DFT (PBEsol) predicts that Ti at the Σ13 (320)[001] symmetric tilt grain boundary in fcc Cu (one solute atom per 0.69 nm²) (remark: the same calculation in r2SCAN missed its lab check) has a minimum segregation energy over all sites, relative to a substitutional site in bulk Cu (negative if bound) of -0.57 eV.